Simulation summary

With r²SCAN, we obtain for interstitial H in amorphous InGaZnO4 (cooled at 270 K/ps) (mean over O sites bonded to 1 In + 2 Ga + 1 Zn) (remark: a learned potential made the glass; not checked against measurements) an E − ⟨E⟩ over O sites at q = +1 of 0.32 eV.